First-principles data

Task: estimate the r2SCAN result for Cl solute at the Σ13(320)[001] symmetric tilt grain boundary of fcc Cu (substitutional at Cu site, 1.45 solute atoms/nm²).
Answer: shortest Cl–Cu interatomic distance 2.32 Å, Cl solute Bader net charge -0.61 e and expansion normal to the boundary relative to the clean boundary 0.12 Å